C8H5BrO3 (P2_1/c, monoclinic)
functional: r2SCAN + SOC
bandgap (r2SCAN, SOC included): 2.31 eV

Tl4InBr7 (thallium indium bromide) (C2/m, monoclinic)
functional: r2SCAN + SOC
bandgap (r2SCAN, SOC included): 2.15 eV

LiPaPd2As2 (lithium protactinium palladium arsenide) (P-3m1, trigonal)
functional: r2SCAN + SOC
bandgap (r2SCAN, SOC included): 0.26 eV

KHg(CN)2I (Cmcm, orthorhombic)
functional: r2SCAN + SOC
bandgap (r2SCAN, SOC included): 2.68 eV

MgGeF6 (Fm-3m, cubic)
functional: r2SCAN + SOC
bandgap (r2SCAN, SOC included): 6.86 eV

CaY2PdO6 (P21/c)
functional: r2SCAN + SOC
bandgap (r2SCAN, SOC included): 2.15 eV

Fr2TlZrOF5 (I4mm, tetragonal)
functional: r2SCAN + SOC
bandgap (r2SCAN, SOC included): 4.28 eV

C5H6F6O2 (P1, triclinic)
functional: r2SCAN + SOC
bandgap (r2SCAN, SOC included): 6.41 eV

Ga2SiF6 (Pnnm, orthorhombic)
functional: r2SCAN + SOC
bandgap (r2SCAN, SOC included): 4.29 eV

NaZnSbS3 (P21/m)
functional: r2SCAN + SOC
bandgap (r2SCAN, SOC included): 1.89 eV

Na3TlAs2 (sodium thallium arsenide) (Ibam, orthorhombic)
functional: r2SCAN + SOC
bandgap (r2SCAN, SOC included): 1.28 eV

C7H5Cl2FN2O3 (P-1, triclinic)
functional: r2SCAN + SOC
bandgap (r2SCAN, SOC included): 3.93 eV